crystal  symmetry  theory  result
C13H13NOS  P21  r2SCAN + spin-orbit coupling  valence spin splitting 0.00 meV; conduction spin splitting 0.00 meV
BiMgTaO5  #14  r2SCAN + spin-orbit coupling  valence spin splitting 0.00 meV; valence spin splitting coefficient α 0.00 eV Å; conduction spin splitting 0.00 meV; conduction spin splitting coefficient α 0.00 eV Å
K5AgSb2  #166  r2SCAN + spin-orbit coupling  valence spin splitting 0.00 meV; valence spin splitting coefficient α 0.00 eV Å; conduction spin splitting 0.00 meV; conduction spin splitting coefficient α 0.00 eV Å
AuIn3O6  #2  r2SCAN + spin-orbit coupling  valence spin splitting 0.00 meV; valence spin splitting coefficient α 0.00 eV Å; conduction spin splitting 0.00 meV; conduction spin splitting coefficient α 0.00 eV Å
Rb6AuBr3Cl2  #12  r2SCAN + spin-orbit coupling  valence spin splitting 0.00 meV; valence spin splitting coefficient α 0.00 eV Å; conduction spin splitting 0.00 meV; conduction spin splitting coefficient α 0.00 eV Å
C11H16Cl4  #4  r2SCAN + spin-orbit coupling  valence spin splitting 0.00 meV; conduction spin splitting 1 meV
wurtzite GaN  P63mc  r2SCAN + spin-orbit coupling  valence spin splitting 0.00 meV; conduction spin splitting 0.00 meV
Ca2PbMgTe4  #10  r2SCAN + spin-orbit coupling  valence spin splitting 0.00 meV; valence spin splitting coefficient α 0.00 eV Å; conduction spin splitting 0.00 meV; conduction spin splitting coefficient α 0.00 eV Å
Cs2Hg3S4  #72  r2SCAN + spin-orbit coupling  valence spin splitting 0.00 meV; valence spin splitting coefficient α 0.00 eV Å; conduction spin splitting 0.00 meV; conduction spin splitting coefficient α 0.00 eV Å
sodium pentasulfide  #32  r2SCAN + spin-orbit coupling  valence spin splitting 18 meV; conduction spin splitting 0.00 meV
Fr2BiCuCl6  #225  r2SCAN + spin-orbit coupling  valence spin splitting 0.00 meV; valence spin splitting coefficient α 0.00 eV Å; conduction spin splitting 0.00 meV; conduction spin splitting coefficient α 0.00 eV Å
Rb3IO5  Cmcm  r2SCAN + spin-orbit coupling  valence spin splitting 0.00 meV; valence spin splitting coefficient α 0.00 eV Å; conduction spin splitting 0.00 meV; conduction spin splitting coefficient α 0.00 eV Å
Li2AgPaS4  P2/m  r2SCAN + spin-orbit coupling  valence spin splitting 0.00 meV; valence spin splitting coefficient α 0.00 eV Å; conduction spin splitting 0.00 meV; conduction spin splitting coefficient α 0.00 eV Å
Sc2GeO5  #15  r2SCAN + spin-orbit coupling  valence spin splitting 0.00 meV; valence spin splitting coefficient α 0.00 eV Å; conduction spin splitting 0.00 meV; conduction spin splitting coefficient α 0.00 eV Å
cubic hafnium pyrovanadate  #205  r2SCAN + spin-orbit coupling  valence spin splitting 0.00 meV; valence spin splitting coefficient α 0.00 eV Å; conduction split off energy 0.003 eV; conduction spin splitting 0.00 meV; conduction spin splitting coefficient α 0.00 eV Å
MgCuP  P4/nmm  r2SCAN + spin-orbit coupling  valence spin splitting 0.00 meV; valence spin splitting coefficient α 0.00 eV Å; conduction spin splitting 0.00 meV; conduction spin splitting coefficient α 0.00 eV Å
Rb2NaAsF6  #225  r2SCAN + spin-orbit coupling  valence spin splitting 0.00 meV; valence spin splitting coefficient α 0.00 eV Å; conduction spin splitting 0.00 meV; conduction spin splitting coefficient α 0.00 eV Å
RbLiTeI6  P312  r2SCAN + spin-orbit coupling  valence spin splitting 130 meV; conduction spin splitting 290 meV
K2SrGeO4  #82  r2SCAN + spin-orbit coupling  valence spin splitting 11 meV; conduction spin splitting 0.00 meV
wurtzite-derived Mg2SbN3  -  r2SCAN + spin-orbit coupling  valence spin splitting 2 meV; conduction spin splitting 0.00 meV
RbRh(SeO4)2  #148  r2SCAN + spin-orbit coupling  valence spin splitting 0.00 meV; valence spin splitting coefficient α 0.00 eV Å; conduction spin splitting 0.00 meV; conduction spin splitting coefficient α 0.00 eV Å
CaAg2TiS4  I-42m  r2SCAN + spin-orbit coupling  valence spin splitting 15 meV; valence spin splitting coefficient α 0.26 eV Å; conduction spin splitting 0.00 meV
NaBaSeF  #129  r2SCAN + spin-orbit coupling  valence spin splitting 0.00 meV; valence spin splitting coefficient α 0.00 eV Å; conduction spin splitting 0.00 meV; conduction spin splitting coefficient α 0.00 eV Å
SnP2H8Br6  #225  r2SCAN + spin-orbit coupling  valence spin splitting 0.00 meV; valence spin splitting coefficient α 0.00 eV Å; conduction spin splitting 0.00 meV; conduction spin splitting coefficient α 0.00 eV Å